Calculated properties

Calculations on Mg2HgTe3 (space group Cc) with r2SCAN+rVV10 yield a slope of E_g versus pressure of 93.6 meV/GPa, a computed volume deformation potential of the band gap a_V of -3.73 eV, a computed a_V (lowest direct gap) of -3.73 eV and a bulk modulus of 39.8 GPa.
Calculations on CoCsO8S2 (space group P-1, no. 2) with r2SCAN+U yield a mean atomic volume of 15.1 A^3/atom.
With r2SCAN+rVV10, we obtain for FISTl4 (space group P21/m, no. 11) an I NQCC (absolute value) of 65.1 MHz, a highest zero-field quadrupole resonance frequency of the I nuclei of 17.3 MHz, a V_zz(F) of 1.49 ×10²¹ V/m² and an EFG asymmetry parameter η at the F site of 0.78.
Calculations on Al8Ir2V (space group Immm, no. 71) with r²SCAN yield a plasma frequency ω_p of 2.60 eV, a r.m.s. Fermi speed of 5.15 ×10⁵ m/s, a ρ_0λ product of 41.8 ×10⁻¹⁶ Ω m², a minimum unscreened plasma frequency of 1.40 eV, a max. plasma freq. of 3.88 eV and a ρ_0λ along the best axis of 21.4 ×10⁻¹⁶ Ω m².
With r2SCAN+U, we obtain for CoO6PuSr (space group P-31c, no. 163) a Co NQCC (absolute value) of 16.2 MHz, a highest zero-field quadrupole resonance frequency of the Co nuclei of 3.47 MHz, a V_zz(O) of -6.25 ×10²¹ V/m², an EFG asymmetry parameter η at the O site of 0.88, an O NQCC (absolute value) of 3.87 MHz and a highest zero-field quadrupole resonance frequency of the O nuclei of 1.04 MHz.
Calculations on C13H9NO3 (space group P-1, no. 2) with r2SCAN+rVV10 yield an E_f of -0.12 eV atom⁻¹.
Calculations on C24H16N2 (space group P-1) with HSE06 yield a computed electronic band gap of 2.24 eV.
With r2SCAN+rVV10, we obtain for Br5ClRb2Tc (space group I4mm, no. 107) a mean atomic volume of 30.6 A^3/atom.
Calculations on La4RuRh (space group C2/c) with r²SCAN yield a σ_abs/V for a small spherical nanoparticle in water at λ = 400–700 nm of 16 μm²/μm³ and a σ_abs/V for a small spherical nanoparticle in water at λ = 700–1350 nm of 5.4 μm²/μm³.
With r²SCAN, we obtain for HfTiB4 (space group P6/mmm) a Ti NQCC (absolute value) of 9.82 MHz, a highest zero-field quadrupole resonance frequency of the Ti nuclei of 2.10 MHz, a V_zz(B) of 0.19 ×10²¹ V/m², an EFG asymmetry parameter η at the B site of 0.00, a B NQCC (absolute value) of 0.185 MHz and a highest zero-field quadrupole resonance frequency of the B nuclei of 0.092 MHz.
With r²SCAN, we obtain for RhSi3Y2 (space group P6/mmm, no. 191) an ε_2^inter(3 eV) of 13 and an ε_2^inter(5 eV) of 8.8.
Calculations on GaZr2Te4 (space group C2/m) with r2SCAN+rVV10 yield a real permittivity ε′ at 633 nm of 3.6 and an absorptive part ε_2 of the complex permittivity for 633 nm light of 7.0.
With r²SCAN, we obtain for CuGePd (space group C2/m, no. 12) a bare intraband plasma frequency ħω_p of 5.04 eV, a minimum unscreened plasma energy over polarizations of 4.53 eV, a lowest plasmon energy ħω_pl of 17.19 eV, a −ε′/ε″ (633 nm) of 0.35, a total solar absorptance of an opaque surface of 36 % and a light transmittance τ_v of a 10 nm layer of 23 %.
With r²SCAN, we obtain for SrInGa (space group C2/m) (remark: metallic, and in good metals electrons carry most of the heat) a B/G of 1.59, a longitudinal sound velocity v_L of 3.74 km/s, a shear-wave speed c_s of 2.19 km/s, a Debye sound velocity v_D of 2.42 km/s, a Debye temperature θ_D of 242 K and a minimal lattice thermal conductivity (k_min) of 0.51 W m⁻¹ K⁻¹.
Calculations on CsNaN4 (space group I41/amd) with r²SCAN yield a DOS(E_F) of 0.33 per eV per atom.
Calculations on CeFeH8Li2 (space group P2/m, no. 10) with r²SCAN yield a reflectivity for light of wavelength 450 nm of 21 %, a reflectivity for light of wavelength 550 nm of 18 %, a reflectivity for light of wavelength 633 nm of 20 % and a reflectivity for light of wavelength 650 nm of 20 %.
Calculations on Ni2ZnZr2 (space group Immm, no. 71) with r²SCAN yield a minimum Ni–Ni interatomic distance of 2.38 angstrom, a minimum nickel–zinc bond distance d_min of 2.45 angstrom and a minimum zirconium–nickel bond distance d_min of 2.65 angstrom.
Calculations on ScCu2Si (space group Cmcm) with r²SCAN yield a L* of 78, an a* (CIELAB colour) of -2, a b* (CIELAB color) of 1 and a C* of 2.
With r2SCAN+rVV10 shifted to the HSE06 gap, we obtain for O9Se3W (space group Cc, no. 9) a photon energy at which the direct absorption coefficient reaches 1 μm⁻¹ of 3.73 eV, a computed offset of the absorption onset above the band gap of 0.16 eV, a photon energy at which the direct absorption coefficient reaches 10 μm⁻¹ of 4.23 eV, an absorption coefficient at 589 nm from direct transitions of 0.00 per μm and an ideal solar conversion efficiency of a 0.5 micron thick PV cell without phonon-assisted absorption of 0.4 %.
With r2SCAN+rVV10, we obtain for AsBiCa4I2 (space group P2/m, no. 10) a splitting of the top two valence bands of 0.24 eV.
With HSE06, we obtain for Mn2O16Ta4Zn3 (space group P1, no. 1) a largest unsigned sphere-projected magnetic moment among manganese sites of 3.34 Bohr magnetons.
Calculations on As2MnNiSr (space group I-4m2, no. 119) with r²SCAN yield an elastic stiffness C11 of 121 GPa, an elastic stiffness C12 of 27.4 GPa, an elastic stiffness C13 of 45.7 GPa, an elastic stiffness C33 of 69.7 GPa, an elastic stiffness C44 of 25.7 GPa and an elastic stiffness C66 of 29.9 GPa.
With r²SCAN, we obtain for SrGa2Ge (space group Pnma) an average QTAIM atomic volume of Sr of 19.9 Å^3, an average QTAIM atomic volume of Ga of 23.1 Å^3 and an average QTAIM atomic volume of Ge of 25.6 Å^3.
With r²SCAN, we obtain for AgFeZn2 (space group R-3m, no. 166) a DOS(E_F) of 0.38 per eV per atom.